Calculated properties

antiparallel ZnBr2/SnS2 heterobilayer (CdI2-type ZnBr2 on top) in AbC AcB stacking, stacking notation starts at the bottom, capitals mark anions, common in-plane lattice imposed on the layers by rev-vdW-DF2 (remark: not checked against measurements) => valence band edge referenced to the upper vacuum level -6.854 eV, conduction band edge with respect to the vacuum level above the slab -5.343 eV
amorphous InGaZnO_x (In/Ga/Zn molar ratio 2/3/1), O atom (of a hydroxyl; neighbours Zn at 1.96 Å (which has 4 O), Zn at 2.13 Å (5 O); H at 0.970 Å; 0.97 Å from the defect) at interstitial H (charge -1; as a hydroxyl; nearest metals Zn at 2.3 Å, Zn at 2.4 Å, Ga at 2.5 Å, Ga at 2.6 Å and Zn at 2.7 Å) by DFT-r2SCAN (remark: not checked against measurements; a learned potential made the glass; metals trap two of the electrons, and in HSE06 such forms are almost never as stable as charge +1; without the cell's charged background, about 0.2 eV higher per unit of positive charge; with the core hole its sign may differ) => O 1s BE shift (initial state only) vs. mean O BE of the defect-free film -0.15 eV, initial-state ΔBE(O 1s) vs. the same atom without the defect 0.27 eV
W_3 cluster on H-terminated 4H-SiC(0001) (one H per top-layer Si atom), most stable structure found, including reactions with the surface by DFT-PBEsol (remark: the same calculation in r2SCAN+rVV10 missed its lab check; it reacts with the surface, and a lower structure may well be missing) => energy gain per atom on clustering of isolated adatoms (positive if clustering is favourable) 1.75 eV
α-Al2O3, Rh substitutional on Al (Rh_Al), charge +1, spin 1/2, about C1 symmetry, nucleus: Al with 6 O at 1.82 to 2.05 Å, 2.7 Å from the atom with the most spin by DD-PBE0 on HSE06 geometries => ²⁷Al quadrupolar coupling constant 6.51 MHz, Voronoi spin population of the atom 0.001 electrons
ordered Mg0.5Zn0.5Se (space group P-4m2), P substitutional on Se (P_Se), ordered alloy, elemental reference states for all atomic chemical potentials by DFT-HSE06 (remark: not checked against measurements) => formation energy (EF = Eg/2) 2.27 eV, thermodynamically stable charge state at EF = E_VBM + Eg/2 -1 e, charge-state +3 formation energy (EF at the VB maximum) 1.99 eV, charge-state +2 formation energy (EF at the VB maximum) 2.12 eV, charge-state +1 formation energy (EF at the VB maximum) 2.33 eV, charge-state 0 formation energy (EF at the VB maximum) 2.73 eV
the gas-phase protolysis BBr3 + CH3SH → BBr2SCH3 + HBr by CCSD(T)//ωB97X-D3(BJ) (remark: the same calculation in ωB97M-V missed its lab check on activation energies; its basis overbinds saddles with such heavy atoms, so the barrier is probably too low) => Δ‡H at 298 K (singlet PES, referenced to separated reactants) 47.1 kJ/mol
ordered Hf0.5Zr0.5O2 (space group Pc), Si–Ga defect pair (Si_Hf–Ga_Hf), polar orthorhombic phase, Hf and Zr in alternate (001) planes, charge 0, spin 1/2, about C1 symmetry, nucleus: Zr with 7 O at 2.01 to 2.39 Å, 2.39 Å from the atom with the most spin by DD-PBE0 on HSE06 geometries (remark: a lower, rearranged state exists) => quadrupole interaction constant eQV_zz/h for zirconium-91 -56.4 MHz, Voronoi spin population of the atom -0.004 electrons
a-Ga-Zn-O (cation ratio Ga:Zn = 5:1), O atom (bonded to 2 Ga; to 2 Ga and 1 Zn without the defect; 1.48 Å from the defect) at interstitial H (charge -1; as a hydroxyl; nearest metals Zn at 2.5 Å, Ga at 2.5 Å, Ga at 2.6 Å, Ga at 2.6 Å and Ga at 2.8 Å) by DFT-r2SCAN (remark: not checked against measurements; a learned potential made the glass; metals trap two of the electrons; without the cell's charged background, about 0.2 eV higher per unit of positive charge; with the core hole its sign may differ) => O 1s BE shift (initial state only) vs. mean O BE of the defect-free film -0.14 eV, initial-state ΔBE(O 1s) vs. the same atom without the defect -0.39 eV
product complex (PC) for the abstraction WBr5(g) + SiCl3(g) → WBr4(g) + SiBrCl3(g), triplet state by ωB97X-D3(BJ) => entropy difference ΔS vs. free reactants (298 K, 1 bar) -176.3 J/(mol K), q_Hirshfeld (first reactant fragment) -0.15 e, net spin population (α − β) on the first reactant moiety 1.99
Mg3Pt (space group P63cm), r2SCAN-optimized geometry by DFT-HSE06 => average Fermi velocity 7.62 ×10⁵ m/s
w-AlN, Ni substitutional on Al (Ni_Al), charge 0, spin 3/2, about C3v symmetry, nucleus: Ni with 4 N at 1.93 to 1.95 Å, part of the defect and with the most spin by DD-PBE0 on HSE06 geometries (remark: not checked against measurements) => NQCC of ⁶¹Ni -4.54 MHz
gaseous ZrF(OH), name: fluoro(hydroxo)zirconium by binary-encounter-Bethe (BEB) theory on G0W0 levels//ωB97X-D3(BJ) (remark: not checked against measurements; a ground state's spin is unsure) => kiz (Maxwellian, Te = 2 eV) 1.1e-15 m³/s, kiz (Maxwellian, Te = 3 eV) 5e-15 m³/s, kiz (Maxwellian, Te = 5 eV) 2e-14 m³/s, kiz (Maxwellian, Te = 10 eV) 7.6e-14 m³/s
dissociation of MoF6* into MoF5* and F* on the Si-terminated (112) surface of tetragonal MoSi2 precovered with 7.3 F atoms/nm², surface cell area 1.24 nm² by harmonic transition-state theory on RPBE//rev-vdW-DF2 (remark: the surface itself rearranges; the layer rearranges into a higher form than its reference, and a lower one may exist; may include a further rebuilding of the surface; any barrier to entering the layer is left out; the saddle is mainly another motion than the bond's breaking; may be too fast, as any rise to the separated fragments isn't counted) => log10 of the reactive sticking coefficient at 300 °C, neglecting site blocking by the layer -8.5
zinc-blende AlAs, S substitutional on As (S_As), ground-state configuration in each charge state by DFT-HSE06 (remark: not checked against measurements) => formation energy change ΔE_form at the VBM for defect charge +1 and a -1.5% hydrostatic change in cell volume -41 meV, formation energy change ΔE_form at the VBM for defect charge +1 and a +1.5% hydrostatic change in cell volume 39 meV, ΔE_form (-2% biaxial strain, (001) plane, q = +1, EF at VBM) 12 meV, ΔE_form (+2% biaxial strain, (001) plane, q = +1, EF at VBM) 177 meV, change in defect formation energy at -1% strain under uniaxial stress along [110], charge state +1, Fermi level at the VBM 47 meV, change in defect formation energy at +1% strain under uniaxial stress along [110], charge state +1, Fermi level at the VBM 44 meV
solid SnF4 (space group I4/mmm), etch reaction SnF4(s) + 2 CH3OH(g) → SnF2(OCH3)2(g) + 2 HF(g) by RPBE//r2SCAN+rVV10 (remark: only r2SCAN+rVV10 has a lab check's verdict) => overall reaction energy per removed atom 0.87 eV
amorphous InGaZnO_x (In/Ga/Zn molar ratio 10/1/1), In atom (with a share of the trapped electrons; neighbours O at 2.19, 2.19, 2.20 and 2.24 Å; nearest metal In at 3.01 Å; 2.76 Å from the defect) at interstitial H (charge -1; as a hydroxyl; nearest metals Ga at 2.7 Å, Zn at 2.7 Å, In at 2.8 Å, In at 3.0 Å and In at 3.2 Å) by HSE06 on r2SCAN geometries (remark: such values missed their lab check, which had only other elements; a learned potential made the glass; it may ionize in a larger cell; metals trap two of the electrons, and in HSE06 such forms are almost never as stable as charge +1; includes a lasting rearrangement of the glass) => ¹¹⁵In C_Q -189 MHz, electric field gradient asymmetry parameter 0.51
ZnTe (space group F-43m), Si substitutional on Te (Si_Te), -2 charge state, 1 × 10²⁰ defects per cm³, excluding phonon scattering by free carriers by PBEsol (partly with r2SCAN force constants) + T-matrix and Boltzmann transport (remark: the same calculation in r2SCAN missed its lab check on dopants that give free carriers; the defect's scattering is probably a little low; the change in the bonds probably reaches beyond the atoms calculated) => κph at T = 200 K 22.9 W m⁻¹ K⁻¹, κph at T = 400 K 11.8 W m⁻¹ K⁻¹, κph at T = 600 K 7.38 W m⁻¹ K⁻¹
tetragonal (P42/nmc) Hf0.5Zr0.5O2 with Ba on 3.12% of the cation sites and Ta on 6.25% of the cation sites, stress-free, one quasi-random Zr15Hf14Ta2BaO64 cell by r2SCAN+rVV10 (remark: the tetragonal cell is distorted, and is tetragonal only on average) => mass density ρ 8.185 g/cm³, effective polar optical phonon frequency 228 cm-1
OsSi (space group Pm-3m), free-standing [111] nanowire (d = 0.56 nm), 10-atom Os5Si5 repeat unit by RPBE on rescaled r2SCAN geometries (remark: partly reconstructed from the ideal cut; its moments gain little, and may vanish with more k-points) => largest atomic moment, m_max 0.64 μ_B, minimum atomic magnetic moment m_min (negative when opposite to the largest moment) -0.01 μ_B, sum of local magnetic moments per 10-atom cell 1.66 μ_B
Si3Ge (space group P-4m2) in which Ga replaces 0.694% of the Si atoms (2.5×10²⁰ cm⁻³), chemically ordered alloy, supercell of neutral dopants, mm2 dopant site with 2 Si and 2 Ge nearest neighbors, lattice constants from undoped r2SCAN by DFT-r2SCAN (remark: the same calculation in HSE06 missed its lab check; another form is close in energy, and other methods may prefer it) => SOC correction to m*_opt for the undoped host with rigid bands filled to the same hole density 11 %
A-La2O3, Zr–F defect pair (Zr_La–F_O), charge -1, spin 1/2, on the O site with 6 La at a mean 2.73 Å, about C1 symmetry, nucleus: La with 7 O at 2.31 to 2.78 Å, 6.68 Å from the atom with the most spin by DD-PBE0 on HSE06 geometries (remark: the cell is far too small for this state; the isotropic part lacks core polarization) => ¹³⁹La Fermi contact hyperfine coupling 19.5 MHz, anisotropic ¹³⁹La hyperfine coupling constant b (A∥ = a + 2b) -0.30 MHz
a-Ga2O3, O atom (bonded to 3 Ga; 2.91 Å from the defect) (the higher in shift of 2 such) at interstitial H (charge -1; as H on metal; nearest metals Ga at 1.5 Å, Ga at 2.5 Å, Ga at 2.8 Å, Ga at 3.2 Å and Ga at 3.4 Å) by DFT-r2SCAN (remark: not checked against measurements; a learned potential made the glass; usually not the lowest form at this charge; without the cell's charged background, about 0.2 eV higher per unit of positive charge; with the core hole its sign may differ) => O 1s BE shift (initial state only) vs. mean O BE of the defect-free film -0.03 eV, initial-state ΔBE(O 1s) vs. the same atom without the defect -0.50 eV
interstitial H near the interface of orthorhombic Hf0.5Zr0.5O2(100) on amorphous Al2O3, 2.1 Å into the amorphous Al2O3 from interface 2, bonded to 1 O at charge +1, bonded to 1 Al at charge -1 by DFT-HSE06 (remark: one site in one model; this method missed its lab check; includes rebonding) => ΔQ (+1/-1) 8.9 amu^½ Å
amorphous InGaZnO_x (In/Ga/Zn molar ratio 4/1/1), O atom (bonded to 3 In at 2.08 to 2.14 Å), defect-free, melt-quenched sample 5 by HSE06 on r2SCAN geometries (remark: such values missed their lab check; a learned potential made the glass) => ¹⁷O QCC (C_Q) 4.48 MHz